[HSE06 hybrid DFT] Mg2MnAu9 (space group P4/mmm), neutral N interstitial defect, 24-atom cell: average DOS within approximately ±0.4 eV of the Fermi level = 0.247 states/eV per atom, near-EF spin polarization = -6.41 %, M_tot per cell = 9.486 μ_B, largest local magnetic moment (spin contribution) = 4.575 μ_B